Formula, Space group, Theory, CIELAB lightness, a* coordinate in CIELAB color space, Yellowness (b*), "CIE 1976 a,b chroma"
YNi4Ge2, "P42/mnm, no. 136", r2SCAN meta-GGA, 81, -3, 11, 11
Ba2Au3Zn4Ga, "P-4m2, no. 115", r2SCAN meta-GGA, 85, 0.00, 1, 1